| Crystal | Symmetry | Theory | Density ρ [g/cm³] | ΔE vs. competing phases [meV/atom] | Crystal binding energy relative to isolated atoms [eV atom⁻¹] | DOS at E_F [per eV per atom] |
|---|---|---|---|---|---|---|
| La₃MgCo₃C₃ | Pmmm, orthorhombic | r²SCAN | 5.70 | 133 | 5.13 | 0.52 |